At the ωB97M-V//r2SCAN+rVV10 level, Ta(NMe2)5 adsorbed on amorphous SiO2 with 4.1 OH per nm² (non-dissociative adsorption, θ = 0.69 nm⁻²) (remark: the same calculation in r2SCAN+rVV10 missed its lab check; one small patch, and a learned potential made the glass; the surface is metastable, as it has a lower form; at best metastable, as a reacted form is lower in r2SCAN+rVV10) shows an adsorption energy (negative if bound) of -1.18 eV.